DFT results

Within r2SCAN meta-GGA, MgAgAsO4 (Cmcm) (remark: doubtful) is found to have a directional harmonic mean hole mass ⟨1/m_h*⟩⁻¹ of 2.345 m_e.
Within r2SCAN meta-GGA, Sr4Po3S (Pm-3m) is found to have a directional harmonic mean hole mass ⟨1/m_h*⟩⁻¹ of 0.328 m_e and a highest Γ-point phonon frequency of the simulation cell of 135.6 cm-1.
NaK2AgO2 (I4/mmm) was studied in v2-sregTM, where its directional harmonic mean hole mass ⟨1/m_h*⟩⁻¹ equals 2.228 m_e.
Ca2CdBr6 (C2/m) was studied in rVV10, where its directional harmonic mean hole mass ⟨1/m_h*⟩⁻¹ equals 0.793 m_e, its Hill shear modulus equals 9.08 GPa, its VRH-averaged elastic modulus E equals 23.53 GPa, its highest Γ-point phonon frequency of the simulation cell equals 232.2 cm-1 and its ν_VRH equals 0.296.